When the point defect Al$_{\mathrm{Hg}}$ (next to 4 Te) in Hg$_{2}$Zn$_{5}$Se$_{2}$Te$_{5}$ in P1 (1 of 4 replaced) is calculated with r2SCAN meta-GGA, the unit cell dimension a is 4.314 Å, the b-axis lattice constant is 7.512 Å, the unit-cell parameter c is 12.90 Å, the average nearest-neighbor distance at the 4-coordinate dopant site is 2.642 Å and the relative change in volume per atom is -0.181 %. We ran HSE06 hybrid DFT on BaSrTe$_{2}$ in R3m and found that its unit cell dimension a is 4.756 Å, its unit-cell parameter c is 24.87 Å, its ρ is 4.911 g/cm3, its avg. NN distance r$_{NN}$ is 3.396 Å and its closest atom–atom distance is 3.354 Å. When the point defect Bi$_{\mathrm{S}}$ (next to 6 Pb) in Pb$_{6}$SnS$_{7}$ in R$\bar{3}$ (1 of 28 replaced) is calculated with r2SCAN meta-GGA, the unit cell dimension a is 11.18 Å, the unit-cell parameter c is 10.36 Å, the average nearest-neighbor distance at the 6-coordinate dopant site is 3.098 Å and the relative change in volume per atom is 1.120 %. When the point defect As$_{\mathrm{S}}$ in Zn$_{3}$SSe$_{2}$ in Cc (1 of 6 replaced) is calculated with r2SCAN meta-GGA, the unit cell dimension a is 6.866 Å, the b-axis lattice constant is 11.77 Å, the unit-cell parameter c is 6.870 Å, the average nearest-neighbor distance at the 4-coordinate dopant site is 2.390 Å and the relative change in volume per atom is 0.759 %.